{"compound": "low-density amorphous InGaZnO4 (5.24 g/cm³)", "system": "Ga atom (bonded to 4 O at 1.81 to 1.89 Å), melt-quench model no. 5, without defects", "method": "LAK on r²SCAN geometries", "remark": "such values missed their lab check; a learned potential made the glass", "NQCC C_Q for Ga-71 [MHz]": 11.8}